DFT results

Crystal  Case  Functional  Remark  E_seg^FS (substitutional site in bulk Rh → as-cleaved surface site, negative = bound) [eV]
Ni solute at the Σ5(210)[001] STGB in fcc Rh  areal solute density 1/0.81 nm⁻²  DFT (r2SCAN)  not checked against measurements; the host has moments that may be an artifact  -0.08